- Al₂PdFe₂B₂(100) surface (space group Cmmm), 5.8 Å thin film: r2SCAN E_surf 2.49 J/m²
- ZnSc₂N(001) surface (space group Cmcm), 13.3 Å thin film: PBEsol E_surf 1.51 J/m²
- SrCa2Al (space group P4mm), (110) surface, 10.9 Å film: r2SCAN+rVV10 E_surf 0.61 J/m²
- Ru₂WSi(110) surface (space group P4/mmm), 6.0 Å thin film: PBEsol E_surf 2.84 J/m²
- Al₂Zn₃Ag₃(010) surface (space group C2/m), 6.9 Å thin film: PBEsol E_surf 0.88 J/m²
- HgSnS₂(11-20) surface (space group P-3m1), 9.1 Å thin film: TM (remark: doubtful: it includes the strain energy of another functional's geometry) E_surf 0.47 J/m²
- AgCsBr₂(001) surface (space group P4/nmm), 10.1 Å thin film: PBEsol E_surf 0.07 J/m²
- PdIrGe₂(100) surface (space group Pmn2₁), 3.6 Å thin film: r2SCAN E_surf 1.13 J/m²